First-principles data

r2SCAN meta-GGA run on Mg14InAl [P4/mmm] finished: formation energy = 0.0 eV per atom
r2SCAN meta-GGA run on Mg2Zr3Au3 [P63/mcm] finished: formation energy = -0.5 eV per atom
r2SCAN meta-GGA run on scandium zirconium tin carbide ScZr3Sn2C2 [P3m1] finished: formation energy = -0.9 eV per atom
r2SCAN+U run on Rb3VOF5 [I4mm] finished: formation energy = -3.0 eV per atom